Task: estimate the PBEsol on HSE06 geometries result for Tc on Ti's site in rutile TiO2 in P42/mnm (charge 0, spin 3/2, about D2h symmetry, nucleus: Ti with 6 O at 1.93 to 2.00 Å, 2.98 Å from the atom with the most spin, mean of 2 alike) (remark: hardly checked against measurements for such a metal).
Answer: isotropic ⁴⁷Ti hyperfine coupling a -2.84 MHz and axial ⁴⁷Ti hyperfine coupling b (A∥ = a + 2b) -0.15 MHz